Q: What does MEAM (force field) give for rhombohedral FePd (space group R3̄m)?
A: The lowest optical phonon at the zone centre (negative if imaginary) is 90.83 cm⁻¹.

Q: What does DFT-HSE06 give for a freestanding sheet of SnBi₂Te₄?
A: The electron affinity is 4.34 eV.

Task: estimate the PBE+U result for a freestanding sheet of CrOBr (-1.5% in-plane biaxial strain).
Answer: electron effective mass 1.04 electron masses

Q: What does DFT-PBEsol give for rhombohedral Sc₆InN₇ (space group R3̄m)?
A: The lattice constant a is 3.188 Å, the lattice constant c is 54.35 Å, the density is 5.026 g/cm³ and the mean distance to the nearest neighbour is 2.242 Å.

Task: estimate the DFT-PBEsol result for TlSbSn2O6 (space group Amm2).
Answer: electron effective mass 0.43 electron masses

Q: What does DFT-PBEsol give for GaAl3O6 (space group R3) (+2% uniaxial strain along [0001])?
A: The mean transverse strain is -0.387 %.

Task: estimate the DFT-HSE06 result for Cu6Hg3As4S12 (space group R3) (+0.5% uniaxial strain along [0001]).
Answer: computed band gap 1.17 eV

Task: estimate the PET-OMat-S (machine-learned potential) result for trigonal Fe₂Ni₃ (space group P3̄m1).
Answer: volume 11.1 Å³ per atom